Computed values

| compound | system | functional | remark | d33,f of a substrate-clamped film along the c axis [pm/V] |
|---|---|---|---|---|
| polar Pca2₁ ZrO2 with cation-site Al and anion-site Cl fractions of 6.25% and 3.12% respectively | zero stress, single Zr30Al2O62Cl2 SQS, single domain, axis 1 ∥ long axis, axis 3 ∥ P (fluorite reference) | DFT-LDA | not checked against measurements | -5.78 |